According to transition-state theory on HSE06-D3(BJ)//r²SCAN+rVV10, tricarbonyl(trimethylenemethane)ruthenium adsorbed on a full inhibitor layer of methanesulfonic acid (bound by MeSO3H + OH* → CH3SO3* + H2O; 3.4 per nm²), less one molecule per cell, on amorphous SiO2 with 4.1 OH per nm² (1.45 nm² cell) (remark: not checked against measurements; one patch of a glass that a learned potential made; the slab has a lower form; with estimated vibrations) has an Arrhenius activation energy of molecular desorption at 250 °C of 0.77 eV, a log10 k_des (k_des in s⁻¹) for desorption of the intact molecule at 150 °C of 8.3, a log10 k_des (k_des in s⁻¹) for desorption of the intact molecule at 250 °C of 10.1 and a log10 k_des (k_des in s⁻¹) for desorption of the intact molecule at 350 °C of 11.3.
According to transition-state theory on optB88-vdW//r²SCAN+rVV10, bis(ethylcyclopentadienyl)ruthenium adsorbed on a full inhibitor layer of acetylacetone (enol) (bound by Hacac + NH2* → C5H7O2* + NH3; 3.4 per nm²), less one molecule per cell, on a-Si3N4 slab terminated by NH2 (4.3 nm⁻²) and NH (4.3 nm⁻²) (1.16 nm² periodic slab model) (remark: not checked against measurements; one patch of a glass that a learned potential made; the slab has a lower form; with estimated vibrations) has an Arrhenius activation energy of molecular desorption at 250 °C of 0.98 eV, a log10 k_des (k_des in s⁻¹) for desorption of the intact molecule at 150 °C of 6.6, a log10 k_des (k_des in s⁻¹) for desorption of the intact molecule at 250 °C of 8.8 and a log10 k_des (k_des in s⁻¹) for desorption of the intact molecule at 350 °C of 10.3.